Calculated properties

At the PBEsol level, Al substituting for Ni in ScNi2 (Fd-3m) (1 in 16) shows a density of states within about 0.4 eV of the Fermi energy of 0.743 states/eV per atom.
According to r2SCAN, a Ge dopant on a Ga site in rhombohedral BaCu2Ga (R-3m, #166) (x_Ge = 25%) has a density of states within about 0.4 eV of the Fermi energy of 0.446 states/eV per atom.
At the PBEsol level, monoclinic Ag2Au (C2/c, #15) shows a density of states within about 0.4 eV of the Fermi energy of 0.260 states/eV per atom.
According to LDA, trigonal Co2NiPt (P3m1, #156) has a density of states within about 0.4 eV of the Fermi energy of 1.061 states/eV per atom, a spin polarisation of the electronic states near the Fermi level of -48.89 % and a largest single-site spin moment (m_max) of 1.726 μB.
According to PBE, tetragonal C2Cu2MgZr (P4/mmm, #123) has a density of states within about 0.4 eV of the Fermi energy of 0.471 states/eV per atom.
According to GFN1-xTB (tight binding), a neutral S vacancy defect (site 1 of 7) in monoclinic NbS7SeW3 (Pm, #6) (supercell of 24 atoms) has a density of states within about 0.4 eV of the Fermi energy of 0.217 states/eV per atom.
According to PBEsol, ZnAg3 (P63/mmc) (remark: doubtful) has a density of states within about 0.4 eV of the Fermi energy of 0.336 states/eV per atom.
At the PBEsol level, hexagonal Al5Mo (P6_322, #182) shows a density of states within about 0.4 eV of the Fermi energy of 0.199 states/eV per atom.
At the PW91 level, tetragonal O6ReW (P4/mmm, #123) shows a density of states within about 0.4 eV of the Fermi energy of 0.170 states/eV per atom.
According to PW91, trigonal GeNi3PtSi (P3m1, #156) has a density of states within about 0.4 eV of the Fermi energy of 0.477 states/eV per atom.
At the WC level, a neutral native Si interstitial in orthorhombic CoNi3Si8 (Cmmm, #65) (supercell of 24 atoms) shows a density of states within about 0.4 eV of the Fermi energy of 0.289 states/eV per atom.
According to PBEsol, Si substituting for Al (site 5 of 5) in WMoAl10 (P312) (1 in 30) has a density of states within about 0.4 eV of the Fermi energy of 0.208 states/eV per atom.
According to rev-vdW-DF2, cubic AuSTa5 (F-43m, #216) has a density of states within about 0.4 eV of the Fermi energy of 0.574 states/eV per atom.
According to vdW-DF-cx, NbWS3Se (Pmm2) has a density of states within about 0.4 eV of the Fermi energy of 0.416 states/eV per atom.
According to PBE, neutral Re on the Nb site in monoclinic NbReSi4 (C2/m, #12) (supercell of 36 atoms) has a density of states within about 0.4 eV of the Fermi energy of 0.229 states/eV per atom.
According to PBEsol, Cl substituting for O (next to 1 Ta and 2 V) in TaVO4 (Cmmm) (25% Cl) has a density of states within about 0.4 eV of the Fermi energy of 0.434 states/eV per atom, a spin polarisation of the electronic states near the Fermi level of 62.94 %, a net μ_spin per cell of 2.928 μB and a largest single-site spin moment (m_max) of 1.801 μB.